Calculated properties

At the r²SCAN level, FeNi9Zn2 (P4/mmm) shows a total magnetic moment per atom of 0.64 μ_B/atom.
According to SOGGA, InFeIr2 (Fm-3m) has a total magnetic moment per atom of 1.08 μ_B/atom.
According to HSE06, GdAgOSe (P4/nmm, No. 129) (+4.5% biaxial strain in the (001) plane) has a total magnetic moment per atom of 1.75 μ_B/atom.
At the PBEsol+U level, MnHgCl2 (C2/m) shows a total magnetic moment per atom of 0.00 μ_B/atom.
According to HSE06, BaMnAs (P4/nmm) (at 4.5 GPa) (remark: doubtful: it relaxed to a cell whose proportions differ from the given one's by over 8%) has a total magnetic moment per atom of 1.34 μ_B/atom.
At the HISS level, NiFe (Pm-3m, No. 221) shows a total magnetic moment per atom of 2.06 μ_B/atom. Measurements on Fe0.5Ni0.5 (alloy, Fm-3m) find a saturation moment per atom of 1.56 μB (single crystal, 300 K, disordered, volume magnetization).
At the HSE06 level, BaMo2O4 (Imma, No. 74) shows a total magnetic moment per atom of 0.00 μ_B/atom.
At the PBEsol+SOC level, CsVSb (P4/nmm, No. 129) shows a total magnetic moment per atom of 0.00 μ_B/atom.